| formula | space group | system | theory | remark | result |
|---|---|---|---|---|---|
| tetragonal BaLa5Te8 | I-4 | - | r²SCAN+rVV10 | - | elongation of the equilibrium crystal habit 1.01; flatness of the equilibrium crystal shape 1; fractional area of the dominant set of symmetry-equivalent faces on the Wulff polyhedron 25 %; ⟨γ⟩_Wulff 0.652 J m-2; 5 nm particle formation energy -1.744 eV/atom; sphericity (Wulff construction) 0.97 |
| orthorhombic YWB4 | Pbam | - | r²SCAN, at 300 K with vibrations | - | r2SCAN volume at 300 K including vibrational effects 10.70 A^3/atom |
| monoclinic YAlSe3 | Pm | - | rev-vdW-DF2 | - | volume 27.7 A^3/atom |
| tetragonal Hf2TiN3 | I4/mmm | H at an interstitial site (H_i) | r²SCAN | - | binding energy for single-H insertion -1.66 eV; volume change on inserting one H atom 3.2 Å^3; change in total cell magnetisation on addition of one hydrogen atom 0.00 Bohr magnetons |
| hexagonal Hf2TiN | P6_3/mmc | (10-10) face | r²SCAN | - | r2SCAN molecular adsorption energy of H2O -1.11 eV |
| hexagonal PrPt4B | P6/mmm | (0001) face | r²SCAN | - | surface energy γ 1.57 J m-2 |
| orthorhombic Hg2CdTe2Se | Imm2 | - | r²SCAN+rVV10 | - | rigidity modulus 13 GPa; modulus of elasticity 37 GPa |
| triclinic Ag4Hg3Sn2Se9 | P1 | - | r²SCAN, of the electrons alone, at long wavelengths | - | index of refraction (n) 3.087; birefringence Δn 0.205 |
| hexagonal epsilon-NbN | - | - | r²SCAN | - | elongation of the equilibrium crystal habit 1.49; flatness of the equilibrium crystal shape 1; fractional area of the dominant set of symmetry-equivalent faces on the Wulff polyhedron 35 %; ⟨γ⟩_Wulff 1.62 J m-2; 5 nm particle formation energy -0.950 eV/atom; sphericity (Wulff construction) 0.93 |
| orthorhombic Ti2Co7 | Fmmm | (101) face | r²SCAN | - | work function Φ 4.22 eV |
| tetragonal CuBe2GaTe4 | I-4 | - | r²SCAN+rVV10 | - | volumetric mass density 5.60 g/cm3; energy relative to competing phases 13 meV per atom; cohesive energy of the solid 3.50 eV/atom |
| triclinic Zr15N16 | P-1 | - | r²SCAN+rVV10 | - | volumetric mass density 6.95 g/cm3; energy relative to competing phases 11 meV per atom; cohesive energy of the solid 7.36 eV/atom; electronic density of states at the Fermi level N(E_F) 0.29 per eV per atom |
| HfSnO4 | Cmmm | - | HSE06 with spin-orbit coupling where it matters, over all directions | - | electron band mass 0.37 m0 |
| Mn2TiSe6 | P-3m1 | - | r²SCAN+rVV10, for its lowest face | - | surface formation energy per unit area 0.18 J m-2; WF 5.33 eV |
| monoclinic MgZn31O16Se16 | C2 | (210) face | r²SCAN | - | surface energy γ 0.56 J m-2 |
| orthorhombic Sr4AuCd3 | Pmm2 | - | r²SCAN | - | volumetric mass density 5.41 g/cm3; energy relative to competing phases 24 meV per atom; cohesive energy of the solid 2.16 eV/atom; electronic density of states at the Fermi level N(E_F) 0.81 per eV per atom |
| CaCo2Si3 | I4/mmm | - | r²SCAN+rVV10 | - | volume 14.9 A^3/atom |
| orthorhombic Hf3AlN | Cmcm | - | r²SCAN | - | elongation of the equilibrium crystal habit 1.02; flatness of the equilibrium crystal shape 1.043; fractional area of the dominant set of symmetry-equivalent faces on the Wulff polyhedron 34 %; ⟨γ⟩_Wulff 2.14 J m-2; 5 nm particle formation energy -0.770 eV/atom; sphericity (Wulff construction) 0.95 |
| monoclinic Sr3MgZr4(AsO4)8 | Cm | - | r²SCANh | - | volume 14.5 A^3/atom |
| GdTe3 | Cmcm | - | optB88-vdW | the magnetic order is undecided | magnetic moment 0.00 μB per atom |
| orthorhombic CrWO4 | Cmmm | (010) face | PET-MAD, on structures that it relaxed and DFT didn't | on (010), next to Cr and O | energy barrier for dissociating gaseous H2 on the surface from a machine learning force field (MLFF), with structures optimised by the same model 1.24 eV; energy barrier for H2(ads) dissociation from a machine learning force field (MLFF), with structures optimised by the same model 1.81 eV; transition-state energy for H2 dissociation (MLIP energies and geometries) 1.24 eV; MLIP energy of adjacent coadsorbed H2 fragments (MLIP-relaxed structures) 0.58 eV |
| Ga3AsTeSe2 | Cm | (10-1) surface | r²SCAN+rVV10 | - | surface energy γ 0.61 J m-2 |
| orthorhombic Nb12AlSn3 | Pmmm | - | r²SCAN | - | γ (most stable face and termination) 1.65 J m-2 |
| RhAg8Ge8Si7P24 | Cm | - | r²SCAN | - | magnetic moment 0.00 μB per atom |